First-principles data

GGA-PBEsol predicts that a neutral As-on-Sb antisite (3-fold site) in a sheet of Sb3AsS6 (40-atom cell) (remark: doubtful) has an electron affinity (EA) of 4.53 eV. PET-MAD-S 1.6 (machine-learned potential) predicts that orthorhombic HfTiAuN [No. 63] has an atomic volume of 14.3 A^3/atom. N12 predicts that a neutral Ga-on-Te antisite in CuGa2Te4 [I-42m] (35-atom cell) has a DOS within ~0.4 eV of E_F of 0.379 states/eV per atom. GGA-PBEsol gives a (100)-oriented surface of tetragonal LaNiGa3 [No. 119] (4.2 Å film) an electron work function of 4.05 eV.